When tetragonal Ga2AsP (100) [zincblende (110)] with a cubic GaAs (110) overlayer is calculated with r²SCAN+rVV10, the interface separation work (W_sep) is 1.90 J m-2, the minimum film–substrate interatomic distance is 2.36 Å and the dipole-induced energy shift at the interface is -0.04 eV.
When rhombohedral MgAl2Se4 (0001) with an orthorhombic Ni3B (010) overlayer is calculated with r²SCAN+rVV10, the shortest distance across the interface is 2.27 Å and the dipole-induced potential shift at the interface is 0.62 eV.
When Co(0001) on LiNbO3(11−20) (lithium niobate structure) is calculated with r²SCAN+rVV10 (remark: this method failed a lab check: a work of adhesion's change between two substrates), the work of interfacial separation per unit area is 1.27 J m-2, the work of adhesion Wad (at most 2γ_metal) is 1.27 J m-2 and the angle of contact is 120 degrees.
We ran r²SCAN+rVV10 on orthorhombic BiVO4 (010) with an orthorhombic NiSi (001) overlayer (remark: this method failed a lab check: work of separation) and found that its interface separation energy is 1.64 J m-2.
When a hexagonal Ti3Al (0001)/cubic CoCr2O4 (111) stack is calculated with r²SCAN+rVV10 with HSE06 band edges (remark: this method failed a lab check: a barrier's change between two metals on one substrate), the n-SBH is 1.32 eV and the p-SBH is 2.53 eV.
When VRh on H-terminated diamond(110) is calculated with r2SCAN, the specific interface energy γi is 1.04 J m-2.
We ran r²SCAN with HSE06 band edges on LaCu2 on InGaAs2(001) (remark: this method failed its lab check) and found that its n-SBH is -0.21 eV and its p-SBH is 0.73 eV.
When the Sr0.5Pb0.5Zr0.75Ti0.25O3–KxAg1−xTaO3 (x = 0.5) heterointerface, coherently strained to (001)-oriented KTaO3 is calculated with a dielectric-dependent hybrid with spin–orbit coupling (remark: this method failed a lab check: barrier for electrons), the conduction band offset ΔEc (positive if lower in Sr0.5Pb0.5Zr0.75Ti0.25O3) is -0.782 eV.